First-principles data

| crystal | space group | functional | result |
|---|---|---|---|
| monoclinic intermetallic Ta3NbV | C2/m | PET-OMat-S (machine-learned potential) | G_Hill 24.34 GPa; modulus of elasticity (Hill average) 69.81 GPa; Voigt-Reuss-Hill Poisson ratio ν_VRH 0.434 |
| tetragonal intermetallic Rh8In | I4/mmm | PET-OMat-S (machine-learned potential) | G_Hill 99.19 GPa; modulus of elasticity (Hill average) 257.6 GPa; C11 350.9 GPa; C12 129.9 GPa; C13 158.5 GPa; C33 322.4 GPa |